| crystal | symmetry | theory | remark | mean electron mass [m_e] |
|---|---|---|---|---|
| Cs6TeSe5 | P31m | WC | doubtful | 0.43 |